First-principles data

r2SCAN on HSE06 geometries predicts that H_i-H_i in A-lanthanum sesquioxide (charge -1, spin 1/2, about C2 symmetry, nucleus: La with 7 O at 2.35 to 2.76 Å, 4.81 Å from the atom with the most spin, mean of 2 alike) (remark: this charge is never the stable one; the isotropic part lacks core polarization) has an isotropic ¹³⁹La hyperfine coupling a of 25.5 MHz and an axial ¹³⁹La hyperfine coupling b (A∥ = a + 2b) of 3.77 MHz.
hybrid DFT (HSE06) predicts that La_Hf-V_O in monoclinic hafnium(IV) oxide (P2_1/c, No. 14) (charge +2, spin 1/2, on the O site with 3 Hf at a mean 2.08 Å, about C1 symmetry, nucleus: La with 8 O at 2.22 to 3.26 Å, part of the defect, 3.26 Å from the atom with the most spin) (remark: the isotropic part lacks core polarization) has an isotropic ¹³⁹La hyperfine coupling a of -8.07 MHz and an axial ¹³⁹La hyperfine coupling b (A∥ = a + 2b) of 0.79 MHz.